Computed values

HfPt3Se8 [C2/m] was studied in HSE06+D3, where its volume equals 23.2 Å^3/atom.

Within DFT (PBEsol), a neutral N vacancy (V_N) (site 1 of 3) in Nb5HfC3N3 [P3m1] (48-atom simulation cell) is found to have a DOS within ~0.4 eV of E_F of 0.391 states/eV per atom.

Ti replacing Nb (Ti_Nb) (next to 2 As and 4 P) in ordered Ta0.25Nb0.75As0.5P0.5 [P1] (1-in-9 replacement) was studied in DFT (PBEsol), where its substitution energy E_sub equals -0.05 eV.

Within MS2, a (100)-oriented surface of Ga3Co [P4_2/mnm] (6.2 Å thick layer) (remark: doubtful: it includes the strain energy of another functional's geometry) is found to have a surface energy σ of 1.84 J m-2.